| crystal | symmetry | system | functional | result |
|---|---|---|---|---|
| wurtzite ZnO | P63mc | Te substituting for Zn, 1 in 18 | r2SCAN+SOC | substitution energy E_sub 4.73 eV |
| Pd6Sb2P(10-10) slab | P-62m | 12.0 Å film | GGA-PBEsol | surface energy γ 0.82 J/m^2 |
| Ga6PAs5 | Pmm2 | Sn(Ga) (site 1 of 4), 1 in 24 | HSE | theoretical max. energy gap near EF 1.242 eV; theoretical HOMO-LUMO gap 0.000 eV |
| Cu3AsS2Se2 | C2 | - | r²SCAN | density of electronic states g(E) within roughly 0.4 eV on either side of the Fermi level 0.259 states/eV per atom |
| Zr4SnC2Sb | P-6m2 | H(i)^×, 32-atom cell, from the pure elements | BEEF-vdW | formation energy 0.54 eV |
| SrMg5 | P6/mmm | Pb(Mg) (6-fold site), 1.67% Pb | HSE | density of electronic states g(E) within roughly 0.4 eV on either side of the Fermi level 0.483 states/eV per atom |
| Hf4RhIn | P4/mmm | - | OFR2 | density of electronic states g(E) within roughly 0.2 eV on either side of the Fermi level 0.662 states/eV per atom |
| AuCu3-type YPd3 | - | V(Pd)^×, 32-atom cell, Pd-rich | r2SCAN+D3(BJ)-ATM | formation energy 1.72 eV |
| Na2CdPbO4 | P2/m | neutral Na vacancy (site 2 of 2), 32-atom cell, from the pure elements | GGA-PBEsol | formation energy 3.60 eV |
| Cd3ZnSe2Te2 | Pmm2 | Zn(Cd)^× (site 3 of 3), 32-atom cell, from the pure elements | GGA-PBEsol | formation energy -0.04 eV |
| Pd6NiAl2 | - | thin (001)-oriented layer, about 12 Å thick ({110} on the underlying tetragonal axes) | GGA-PBEsol | density of electronic states g(E) within roughly 0.2 eV on either side of the Fermi level 0.656 states/eV per atom |
| MnAl | Pm-3m | As(Mn), 1 in 16 | GGA-PBEsol | lattice constant a 2.932 Å; mean dopant-site bond length (CN = 8) 2.583 Å; relative variation of the volume per atom 1.930 % |